Computed values

According to r²SCAN and r²SCAN+rVV10, CaAs$_{2}$S$_{4}$ (P1, No. 1) (remark: signs depend on the cell's orientation) has a Pockels coefficient (r51) of -4.65 pm/V, a Pockels coefficient (r53) of -4.29 pm/V, a Pockels coefficient (r12) of -2.82 pm/V, a Pockels coefficient (r32) of 2.16 pm/V, a Pockels coefficient (r21) of -1.68 pm/V and a Pockels coefficient (r42) of 1.11 pm/V.
According to r2SCAN, MoNb$_{12}$O$_{33}$ (P1, No. 1) (remark: signs depend on the cell's orientation) has a Pockels coefficient (r31) of -0.59 pm/V, a Pockels coefficient (r41) of -0.54 pm/V, a Pockels coefficient (r62) of -0.37 pm/V, a Pockels coefficient (r53) of 0.36 pm/V, a Pockels coefficient (r21) of 0.34 pm/V and a Pockels coefficient (r11) of -0.23 pm/V.
According to r2SCAN, AlCo$_{2}$Nb$_{2}$Sb (I$\bar{4}$2d, No. 122) (remark: signs depend on the cell's orientation) has a Pockels coefficient (r63) of 1.83 pm/V and a Pockels coefficient (r41) of 1.78 pm/V.
At the r2SCAN level, Li8N2Se (I41md) (remark: signs depend on the cell's orientation) shows a Pockels coefficient (r13) of 0.82 pm/V, a Pockels coefficient (r33) of -0.58 pm/V and a Pockels coefficient (r51) of 0.39 pm/V.
According to r²SCAN and r²SCAN+rVV10, Ag2Ga2Te3Se (C2) (remark: signs depend on the cell's orientation) has a Pockels coefficient (r41) of -4.02 pm/V and a Pockels coefficient (r22) of -0.89 pm/V.
According to r²SCAN and r²SCAN+rVV10, barium hexafluoroarsenate (P1, No. 1) (remark: signs depend on the cell's orientation) has a Pockels coefficient (r63) of 0.17 pm/V, a Pockels coefficient (r43) of -0.10 pm/V, a Pockels coefficient (r13) of -0.08 pm/V, a Pockels coefficient (r23) of 0.07 pm/V, a Pockels coefficient (r21) of -0.05 pm/V and a Pockels coefficient (r31) of -0.05 pm/V.
At the r2SCAN level, CuGaGeS4 (I-4) (remark: signs depend on the cell's orientation) shows a Pockels coefficient (r41) of -2.59 pm/V, a Pockels coefficient (r63) of -2.59 pm/V, a Pockels coefficient (r13) of -0.59 pm/V and a Pockels coefficient (r51) of -0.43 pm/V.
At the r2SCAN level, Zn$_{4}$TeSe$_{2}$S (I$\bar{4}$2m, No. 121) (remark: signs depend on the cell's orientation) shows a Pockels coefficient (r63) of -2.50 pm/V and a Pockels coefficient (r41) of -2.49 pm/V.